{"compound": "Cu2(CO3)Br2", "space_group": "P2/c", "method": "r²SCAN+rVV10", "mass density [g/cc]": 4.63, "decomposition energy (negative if stable) [meV per atom]": 70, "cohesive energy [eV per atom]": 4.27}
{"compound": "Br4 Li2 Mn1", "space_group": "Cmmm, no. 65", "method": "r²SCAN+rVV10", "V/N [Å³ per atom]": 23.1}
{"compound": "Cd1 In2 Se4", "space_group": "P-42m, no. 111", "method": "DD-RSH-CAM with spin-orbit coupling", "calculated band gap E_g [eV]": 2.07, "observed": "band gap = 1.55 eV (α, indirect, photoconductivity)"}
{"compound": "Be1 Mo1", "space_group": "Pm-3m, no. 221", "method": "r2SCAN", "mass density [g/cc]": 7.29, "decomposition energy (negative if stable) [meV per atom]": 481, "N(E_F) [per eV per atom]": 0.82}
{"compound": "CrBrCl", "space_group": "Cm", "method": "r²SCAN+rVV10", "magnetic moment per atom [μ_B/atom]": 0.00}
{"compound": "Ga3 Ni5 Sc4", "space_group": "Pm, no. 6", "method": "PBE", "bulk modulus [GPa]": 114}
{"compound": "Be1 Ge1 Lu1", "space_group": "P6_3/mmc, no. 194", "method": "r2SCAN", "bulk modulus [GPa]": 100}
{"compound": "La6Pd7Bi6", "space_group": "Cm", "method": "r2SCAN", "magnetic moment per atom [μ_B/atom]": 0.00}